Calculated properties

DFT (r2SCAN) predicts that S6Sc3Sn (space group R-3) has a distance to the next valence band of 1.36 eV.